| Formula | Theory | Remark | Result |
|---|---|---|---|
| film of ZnSnP2(100) [I-42d] on BeTe(100) [F-43m], lattice match 2 | r2SCAN+rVV10 with dielectric-dependent hybrid r2SCAN band edges | not checked against measurements | valence band offset Ev(ZnSnP2) − Ev(BeTe) 0.42 eV; conduction band offset Ec(ZnSnP2) − Ec(BeTe) -0.52 eV |
| film of BeO(0001)A [P63mc] on MoS2(0001) [R3m] | r2SCAN+rVV10 with HSE06 band edges | - | valence band offset Ev(BeO) − Ev(MoS2) -1.87 eV; conduction band offset Ec(BeO) − Ec(MoS2) 6.32 eV |
| film of AlGaAs2(112) [P-4m2] [zincblende (110)] on Lu2O3(110) [Ia-3] | r2SCAN+rVV10 with HSE06 band edges | - | valence band offset Ev(AlGaAs2) − Ev(Lu2O3) 1.65 eV; conduction band offset Ec(AlGaAs2) − Ec(Lu2O3) -2.31 eV |
| film of WS2(0001) [P63/mmc] on CdP2(100) [Pna21] | r2SCAN+rVV10 with HSE06 band edges | - | valence band offset Ev(WS2) − Ev(CdP2) -0.39 eV; conduction band offset Ec(WS2) − Ec(CdP2) -1.00 eV |